Computed values

compound & space group & case & method & remark & substitutional energy [eV] \\
\hline
monoclinic tin ditelluride (SnTe2) & C2/m, monoclinic & Se incorporated on the Te sublattice (Se_{Te}), 1 out of 16 & DFT-LDA & doubtful & -0.1 \\
Sr4YSe5 & I4/m & Te substituting for Se (next to 4 Sr and 2 Y), 1 in 15 & PET-OMAD-S (machine-learned potential) & - & 0.8 \\
monoclinic InPt3 & C2/m, monoclinic & Pb incorporated on the In sublattice (Pb_{In}), 1 out of 8 & PET-MAD-S 1.6 (machine-learned potential) & - & 1.3 \\
Ta3WO6 & R3 & Mo substituting for Ta (site 3 of 3), 1 in 12 & PET-OMAD-S (machine-learned potential) & - & 0.7 \\
pyrite-type platinum dinitride & - & substitutional chlorine on the platinum site, 1 in every 8 substituted & PET-OMAD-S (machine-learned potential) & - & 5.0 \\
C3N & Cmmm & Si substituting for C (site 2 of 2), 1 in 24 & PET-OMat-S+D3(BJ) (machine-learned potential) & - & 4.2 \\
Heusler Ag2InSc & - & Au incorporated on the Ag sublattice (Au_{Ag}), 1 out of 16 & DFT (PBEsol) & - & -0.7 \\
CsCl-type AlPd & - & Na incorporated on the Pd sublattice (Na_{Pd}), 1 out of 16 & LDA+SOC & - & 2.8 \\
monoclinic zinc tungsten oxide (ZnWO4) & P2/c, monoclinic & S incorporated on the O sublattice (S_{O}) (2-fold site), 1 out of 16 & r²SCAN+D3(BJ)-ATM & doubtful: it includes the strain energy of another functional's geometry & 3.7 \\
triclinic Te3TiZr & P-1, triclinic & Br incorporated on the Te sublattice (Br_{Te}) (4-fold site), 1 out of 18 & r²SCAN+SOC & doubtful: it includes the strain energy of another functional's geometry & 0.0 \\
HfRhCoIn & I-4m2 & Pd substituting for Rh, 1 in 8 & MACE-MPA-0 (machine-learned potential) & - & 0.4 \\
trigonal Se6Sn2Zr & P-3m1, trigonal & Cl incorporated on the Se sublattice (Cl_{Se}) (site 3 of 3), 1 out of 24 & rev-vdW-DF2 & doubtful: it includes the strain energy of another functional's geometry & -0.9 \\